Simulation summary

| compound | space group | system | functional | remark | result |
|---|---|---|---|---|---|
| CaNi4P2 | P42/mnm | (201) surface, no spin | r2SCAN meta-GGA | - | work function 3.92 eV |
| MnGaSnO5 | Pnnm | - | PBEsol+DMFT at 600 K with no U on the anions, paramagnetic, at long wavelengths | - | DMFT refractive index n in the long-wavelength limit 2.032 |
| ScZnAl | Immm | - | r2SCAN meta-GGA | the magnetic order is undecided | maximum local moment m_max 0.09 Bohr magnetons; magnetisation μ0M 0.03 T; absolute spin polarisation at the Fermi level 10 %; energetic preference for ferromagnetism over the lowest-lying alternative ordering 1 meV per magnetic atom |
| YSb₃Te₆ | R3m | - | r2SCAN+rVV10 | - | ΔHf -0.50 eV per atom |